{"formula": "Si0.5Ge0.5(100) decorated with OH on each dimer's Si atom and H on its Ge atom, zigzag along the row", "case": "band of the rock of CH3 bonded to Si (the highest in wavenumber of 3 such; 3 modes per cell) at the reacting site after the step O-H* + SiMe3(NMe2) → O-SiMe3* + HNMe2, cell area 1.2 nm²", "xc": "PBEsol", "remark": "not checked against measurements; one random arrangement of the alloy; the product may have lower forms; rough, from few k-points", "sum of the two in-plane components of the infrared intensity per cell [km/mol]": 480}
{"formula": "one O2 molecule on free-standing monolayer 1H-MoS2 with one Mo vacancy", "xc": "r2SCAN+rVV10", "remark": "r2SCAN+rVV10 missed its lab check on the few such cases measured; the molecule can also react with the sheet", "ΔE_ads in the physisorption well (negative when bound) [eV]": -0.109}
{"formula": "amorphous In-Ga-Zn oxide (In:Ga:Zn = 2:3:1)", "case": "O atom (bonded to 2 In, 1 Ga and 1 Zn; 3.07 Å from the defect) at interstitial H (charge -1; as H on metal; nearest metals In at 1.8 Å, Zn at 1.9 Å, Ga at 2.3 Å, In at 2.6 Å and In at 3.5 Å)", "xc": "r2SCAN", "remark": "not checked against measurements; a learned potential made the glass; usually not the lowest form at this charge; includes a lasting rearrangement of the glass; without the cell's charged background, about 0.2 eV higher per unit of positive charge; with the core hole its sign may differ", "O 1s binding energy shift without final-state effects, relative to the O average in the defect-free film [eV]": -0.10, "initial-state O 1s core-level binding energy shift relative to the same atom in the defect-free structure [eV]": -0.17}
{"formula": "surface reaction AlH3Cl* + Cu* → AlH2Cl* + CuH* on η2-CuAl(001) (setting b < c < a) with a mixed Al/Cu surface termination", "xc": "RPBE//rev-vdW-DF2", "remark": "this method puts whole depositions too far uphill", "reaction energy for separately adsorbed reactants and products [eV]": -0.31}
{"formula": "amorphous ternary oxide containing gallium and zinc in a mole ratio of 1 to 2", "case": "O atom (bonded to 2 Ga and 1 Zn; 2.67 Å from the defect) at an O vacancy with one H 3.8 Å away (charge -1; as H on metal; the missing O was bonded to 2 Ga and 1 Zn; the metals nearest to the vacant site are Zn at 1.7 Å, Ga at 1.8 Å, Zn at 2.1 Å, Zn at 2.4 Å and Zn at 2.8 Å)", "xc": "r2SCAN", "remark": "such values missed their lab check; a learned potential made the glass; metals trap two of the electrons, and in HSE06 such forms are almost never as stable as charge +1", "¹⁷O quadrupolar coupling constant C_Q [MHz]": 4.13, "asymmetry parameter η of the electric field gradient tensor": 0.42}
{"formula": "amorphous SiO_x (x = 1.75) in a supercell of composition Si40O70", "case": "reaction Si-O + H2 → Si-H + H-O of one molecule with one Si-O bond, at one Si–O bond (1.65 Å) chosen for its low-lying transition state, where the attacked Si has 2 O and 2 Si neighbors and the leaving O has 2 Si neighbors and a bond angle of 146°", "xc": "PBE0-D3(BJ) on r2SCAN+rVV10 geometries", "remark": "the glass is a bond-switching model", "computed E_g(Γ) before the molecule arrives [eV]": 6.37, "computed Γ–Γ gap of the periodic cell at the reactant-complex geometry [eV]": 6.37, "computed electronic gap of the cell at k = 0 in the transition state (TS) [eV]": 6.48, "computed E_g(Γ) of the product cell [eV]": 6.89}
{"formula": "α-quartz SiO2", "sg": "No. 154", "case": "Sn–Mg defect pair (Sn_{Si}–Mg_{Si}), minimum-energy configuration at every charge state", "xc": "HSEsol", "remark": "the supercell may bias an open shell's anisotropy; not checked against measurements", "lowest principal value of the elastic dipole tensor for q = -1, E_F = E_VBM (positive = expansive) [eV]": -6.0, "intermediate principal component of the defect elastic dipole in charge state -1, Fermi energy at the valence-band maximum, positive for a defect that expands the host [eV]": 2.1, "highest elastic dipole principal value for the defect with charge -1, Fermi level at the top of the valence band (expansion positive) [eV]": 11.6}
{"formula": "homogeneous gas reaction in which MoOF4 and SiCl4 swap ligands to yield MoOClF3 and SiCl3F", "xc": "CCSD(T)//ωB97X-D3(BJ)", "remark": "not checked against measurements; part of the path wasn't followed, so the barrier may be higher; its basis overbinds saddles with such heavy atoms, so the barrier is probably too low", "ΔH‡ (298 K, singlet, vs. separated reactants) [kJ mol⁻¹]": 69.0}
{"formula": "SiH2Cl adsorbed on Si-terminated NbSi2(10-12) precovered with 6.5 Br per nm²", "case": "surface cell area 1.53 nm²", "xc": "optB88-vdW//rev-vdW-DF2", "remark": "the same calculation in rev-vdW-DF2 missed its lab check on clean surfaces; the surface itself rearranges", "ΔE_f (vs. SiH4(g), HCl(g), H2(g)) [eV]": -0.74, "adsorption energy penalty vs. the clean surface (positive = weaker binding) [eV]": 0.86}
{"formula": "BiSbTe3", "sg": "No. 10", "case": "Zn incorporated on the Sb sublattice (Zn_{Sb}), ordered alloy", "xc": "r2SCAN+rVV10", "Bader charge of the Zn atom in charge state -1 [e]": 0.56}
{"formula": "bare (110) surface of RuAl", "case": "ordered monolayer of the carboxylic acid C19H38O2 (R-COOH → RCOO* + ½ H2, R = octadecyl), coverage 5.32 molecules nm⁻², 2 per surface cell", "xc": "BEEF-vdW on rev-vdW-DF2 geometries", "remark": "not checked against measurements; r2SCAN+rVV10's magnetism here may be an artefact", "per-molecule reaction energy ΔE_r (from the uncoated surface and gaseous reactant, ΔE_r < 0 favorable) [eV]": -2.10, "work function of the unfunctionalized surface [eV]": 4.91}
{"formula": "bare Cu(111)", "case": "W atom (in C4O4W; bonded to 4 C, and to 4 Cu of the surface) of the adsorbed product of the step W(CO)5* → W(CO)4* + CO* (earlier: W(CO)6 dissociates at its bond to CO), coverage 1.14 per nm²", "xc": "RPBE ΔSCF on r2SCAN+rVV10 geometries", "remark": "its lab check passed, but had no case like this; its calibration, in a metal, may not carry over; the product may have lower forms; less sure for a transition metal in a compound", "W 4f7/2 binding energy (referenced to the Fermi level, calibrated to one measured line) [eV]": 30.80}
{"formula": "fluorinated wurtzite ZnO(10-10), with 11.9 F per nm²", "case": "ligand transfer F* + CH3COCl → Cl* + CH3COF, which hands Cl to a top Zn atom (originally bonded to 4 F and 1 O), 1.34 nm² cell", "xc": "HSE06-D3(BJ)//r2SCAN+rVV10", "remark": "not checked against measurements; other bonds change too; the surface is metastable, as it has a lower form", "energy of adsorption before the reaction step (negative if bound) [eV]": -0.80}
{"formula": "the aqueous cleavage of the Si-O bond of Si(OH)3-OSO2OH (a cluster model of SiO2 in sulfuric acid) by water (helped by NH3)", "case": "3 further explicit waters, etchant at 1 mol/L, associative path", "xc": "ωB97M-V/SMD//B3LYP-D4", "remark": "this method missed its lab check", "relative Gibbs energy of the pre-reactive complex (25 °C, separated reactants as zero) [kJ mol⁻¹]": -93.6, "Gibbs energy of activation Δ‡G for TS1 measured from the isolated reactants (formation of the Si-O bond, 25 °C) [kJ mol⁻¹]": -64.1, "relative Gibbs energy of the intermediate adduct (25 °C, separated reactants taken as zero) [kJ mol⁻¹]": -78.2, "Gibbs free energy of TS2 (Si–O bond cleavage) relative to the separated reactants at 25 °C [kJ mol⁻¹]": -59.6, "Gibbs free energy of the product complex relative to the separated reactants at 25 °C [kJ mol⁻¹]": -98.8}
{"formula": "pristine Co(0001)", "case": "surface Co atom (bonded to 9 Co, and to Cl of the adsorbate; 0.1 Å above the adsorbate-free surface's top heavy atom; one of 8 alike) beside the adsorbed product of the step TaCl5 → TaCl4* + Cl*, surface concentration Γ = 1.19 nm⁻²", "xc": "r2SCAN ΔSCF on r2SCAN+rVV10 geometries", "remark": "its lab check passed, but had no case like this; its calibration, in a metal, may not carry over; the product may have lower forms; about the mean of a spin-split line", "Co 2p3/2 binding energy (referenced to the Fermi level, calibrated to one measured line) [eV]": 778.25}
{"formula": "wurtzite AlN", "sg": "No. 186", "case": "S–S defect pair (S_{N}–S_{N}), charge -1, spin 1/2, about Cs symmetry, nucleus: S with 4 Al at 2.21 to 2.37 Å, part of the defect, 3.35 Å from the atom with the most spin", "xc": "r2SCAN on HSE06 geometries", "remark": "the isotropic part lacks core polarization", "isotropic ³³S hyperfine constant [MHz]": 0.69, "dipolar part T of the ³³S hyperfine tensor (A∥ = A_iso + 2T) [MHz]": 0.05}
{"formula": "Mo3Si", "sg": "No. 223", "case": "Co impurity, chemical-potential range limited by precipitation of the pure elements or by vacancies forming spontaneously, without other compounds as competing phases", "xc": "optB86b-vdW on r2SCAN geometries", "remark": "the same calculation in r2SCAN missed its lab check; this route is in doubt", "equilibrium E_a for Mo-vacancy-assisted diffusion from the ground-state site, Mo-rich [eV]": 4.76, "Q (V_Mo mechanism, equilibrium, Si-rich, from the most stable site) [eV]": 3.47}
{"formula": "amorphous ternary oxide containing gallium and zinc in a mole ratio of 1 to 1", "case": "Zn atom (bonded to 4 O; 3.87 Å from the defect) at an O vacancy (charge 0; the missing O was bonded to 2 Ga and 1 Zn; nearest metals Ga at 1.5 Å, Ga at 1.7 Å, Zn at 2.5 Å, Ga at 3.5 Å and Ga at 3.8 Å)", "xc": "r2SCAN", "remark": "such values missed their lab check; a learned potential made the glass", "C_Q(⁶⁷Zn) [MHz]": 26.0, "asymmetry parameter η of the electric field gradient tensor": 0.56}
{"formula": "surface reaction N2H4(ads) → 2 NH2(ads) on Ru(0001) with CO preadsorbed at a coverage of 9.8 nm⁻²", "case": "surface cell area 1.02 nm²", "xc": "rev-vdW-DF2", "remark": "this method missed its lab check on clean surfaces' barriers", "E_a from the adsorbed reactant [eV]": 0.79, "activation barrier for the back reaction starting from separately adsorbed products [eV]": 1.89, "change in transition-state energy from the clean surface, with both energies relative to the gas [eV]": -0.05}
{"formula": "NbAl3", "sg": "No. 139", "case": "Cl bound to the Al vacancy, most stable Al vacancy site, Cl with 4 Nb and 8 Al neighbors", "xc": "PBEsol on rescaled r2SCAN geometries", "remark": "not checked against measurements", "binding energy of interstitial chlorine to the vacancy excluding ZPE (positive for attraction) [eV]": 4.37, "vacancy trap binding energy for the chlorine interstitial (attraction positive, r2SCAN ZPVE included) [eV]": 4.40}
{"formula": "amorphous ternary oxide containing indium and gallium in a mole ratio of 1 to 5", "case": "H atom (of a hydroxyl; nearest O at 0.997 and 1.76 Å; its O has Ga at 1.93 Å (which has 4 O), Ga at 2.03 Å (5 O), In at 2.46 Å (6 O)) at interstitial H (charge +1; as a hydroxyl; nearest metals Ga at 2.5 Å, In at 2.6 Å, Ga at 2.6 Å, Ga at 2.7 Å and In at 2.8 Å)", "xc": "HSE06 on r2SCAN geometries", "remark": "such values missed their lab check, which had only other elements; a learned potential made the glass", "nuclear quadrupole coupling constant C_Q of ²H [MHz]": 0.201, "asymmetry parameter η of the electric field gradient tensor": 0.11}
{"formula": "bare bixbyite In2O3(111)", "case": "Cl atom (bonded to 2 In of the surface) of reacted SiCl4 (split into Cl3Si (on O) and Cl (on In)), coverage 0.56 per nm²", "xc": "HSE06 ΔSCF on r2SCAN+rVV10 geometries", "remark": "not checked against measurements; other products may be lower", "chemical shift ΔE_b of the chlorine 2p3/2 binding energy relative to chlorine bonded to silicon in SiCl4 vapour [eV]": -3.40}
{"formula": "the aqueous equilibrium [TaO(H3SiO4)(OH)3(H2O)]⁻ ⇌ [TaO(H2SiO4)(OH)3(H2O)]²⁻ + H⁺", "case": "ligand, in any protonation state: silicate", "xc": "r2SCAN-D4/SMD//B3LYP-D4 with no outer waters and a literature proton hydration energy", "remark": "the same calculation in ωB97M-V/SMD missed its lab check; the method's mean absolute error on like measurements is 4.0 log units", "acidity constant pK_a at 25 °C": 13.5}
{"formula": "otherwise clean Si(001)-(2×1) with rebonded SB step edges", "case": "reaction SiH2CH3* → SiH2* + CH3* (decomposition of an adsorbed fragment; the group's CH3 moves to a surface Si atom that is two bonds from its site, and its Si atom bonds to a surface Si atom that is bonded to its site) at two neighbouring rebonded atoms at a step's foot (Si-SiH2CH3 and Si-H), 4.73 nm² surface cell", "xc": "transition-state theory on HSE06-D3(BJ)//r2SCAN+rVV10", "remark": "r2SCAN+rVV10 missed its lab check on barriers; a bare dimer is flat rather than buckled in some state; its electronic state is in doubt; the steps were kept buckled, though a level form with spins is lower in some methods", "log k (base 10, s⁻¹), 400 °C": 2.2, "log k (base 10, s⁻¹), 600 °C": 4.4, "log k (base 10, s⁻¹), 800 °C": 5.8, "log k (base 10, s⁻¹), 1000 °C": 6.7}
{"formula": "interstitial hydrogen near the interface between amorphous SiO2 and monolayer MoS2", "case": "0.4 Å from interface 2 on the monolayer MoS2 side, q = +1: bonded to 1 O, q = -1: bonded to 1 S", "xc": "HSE06+D3(BJ)", "remark": "one site in one model", "total spin moment in charge state +1 [Bohr magnetons]": 0.00, "distance from the H atom to its nearest bonded neighbor, O, in the +1 charge state [Å]": 0.992, "IAO charge of the H atom, charge state +1 [e]": 0.41}
{"formula": "otherwise uncovered (110) surface of GaSb", "case": "reaction Cl* + H* → HCl(g) (recombinative desorption) at two bonded surface atoms (Ga-Cl and Sb-H), 1.58 nm² surface cell", "xc": "RPBE//r2SCAN+rVV10", "remark": "not checked against measurements", "reaction energy with products at infinite separation [eV]": 0.59, "ΔE_rxn (adsorbed products, before desorption) [eV]": 0.69, "desorption energy of the gas-phase product [eV]": -0.09}
{"formula": "β-Si3N4(10-10) with 4.5 NH2 and 4.5 NH per nm²", "case": "surface N atom (bonded to 2 H and Si, and to Hf of the adsorbate; donating an H bond to N; level with the adsorbate-free surface's top heavy atom; one of 2 alike) beside intact adsorbed Hf(NMe2)4, coverage 0.76 per nm²", "xc": "r2SCAN ΔSCF on r2SCAN+rVV10 geometries", "remark": "its lab check passed, but had no case like this", "N 1s BE (vs. E_vac of the adsorbate-free surface, one-point calibration to experiment) [eV]": 402.31, "nitrogen 1s core-electron binding energy shift (ΔCEBE) from the same level in the substrate [eV]": 0.96, "initial-state contribution to the substrate-referenced nitrogen 1s binding-energy shift [eV]": 0.40, "relaxation contribution to the N 1s chemical shift with respect to the substrate peak [eV]": 0.56}
{"formula": "amorphous Al3O3N", "case": "reaction Al-N + H2 → Al-H + H-N of one molecule with one Al-N bond, at one 1.89 Å bond picked as typical, with the attacked Al bonded to 1 O and 3 N, and the leaving N to 4 Al at angles of 82°, 88° and 114° to the bond", "xc": "r2SCAN on r2SCAN+rVV10 geometries", "remark": "the same calculation in r2SCAN+rVV10 missed its lab check on reaction energies; a learned potential made the glass; other bonds change too; the search is unsure in glasses with a metal; the attacked bond doesn't fully break", "E(product) − E(empty glass) − E(free molecule) [eV]": 1.71}
{"formula": "diffusion of the pair of substitutional Ti and a vacancy on Si sites along the (211) twin boundary in C11b MoSi2", "xc": "RPBE", "remark": "not checked against measurements", "migration barrier along [1-20] [eV]": 2.74, "migration barrier along [21-5] [eV]": 3.04, "migration barrier along the easiest direction, referenced to bulk [eV]": 1.69}
{"formula": "wurtzite GaN", "sg": "P63mc", "case": "Ag on Ga's site, charge +1, spin 3/2, about C3v symmetry, nucleus: Ag with 4 N at 2.14 Å, part of the defect and with the most spin", "xc": "DD-PBE0 on HSE06 geometries", "Voronoi atomic spin population ρ [electrons]": 0.552}
{"formula": "amorphous ternary oxide containing indium and zinc in a mole ratio of 1 to 1", "case": "O atom (bonded to 2 In and 1 Zn; 3.12 Å from the defect) at an O vacancy with one H 3.4 Å away (charge -1; as H on metal; the missing O was bonded to 3 In and 1 Zn; the metals nearest to the vacant site are Zn at 1.6 Å, In at 1.9 Å, In at 1.9 Å, In at 2.8 Å and In at 3.4 Å)", "xc": "LAK on r2SCAN geometries", "remark": "such values missed their lab check; a learned potential made the glass; it may ionize in a larger cell; metals trap two of the electrons, and in HSE06 such forms are almost never as stable as charge +1", "¹⁷O quadrupolar coupling constant C_Q [MHz]": -5.64}
{"formula": "HfZrO4", "sg": "No. 7", "case": "Si–Si defect pair (Si_{Hf}–Si_{Hf}), polar orthorhombic phase, Hf and Zr in alternate (001) planes, charge 0, C1 symmetry, local vibrational mode: the highest of 3 found about its light atoms, mostly of atoms other than the defect's Si and Si", "xc": "PBEsol at r2SCAN's lattice", "remark": "its lab check passed, but had no case like this; may lie within the host's longitudinal optical band", "vibrational wavenumber in the harmonic approximation using a cell with 96 sites and a single k point [cm^-1]": 808}